| crystal | system | functional | remark | result |
|---|---|---|---|---|
| gas-phase reaction PH2(NMe2) → PH + HNMe2 | - | transition-state theory on ωB97M-V//PBE0-D3(BJ) | not checked against measurements; the saddle lies below the separated products; the products need a change of spin | log10 of the high-pressure-limit unimolecular rate constant k∞ in s⁻¹ at 200 °C -11.0; log10 of the high-pressure-limit unimolecular rate constant k∞ in s⁻¹ at 300 °C -6.7; log10 of the high-pressure-limit unimolecular rate constant k∞ in s⁻¹ at 400 °C -3.8 |
| AlN, layered hexagonal, buckling suppressed by constraint, cation-site dopants Mg (25%) and Mo (8.33%) | zero external stress, random alloy modelled by one Al32Mg12Mo4N48 SQS | r²SCAN | not checked against measurements; a structure wasn't relaxed in its final electronic state; a structure has almost no gap, so the k-mesh may be too coarse; sensitive to the k-mesh or electronic state | energy difference from the wurtzite phase, E − E_wurtzite 107.5 meV per formula unit |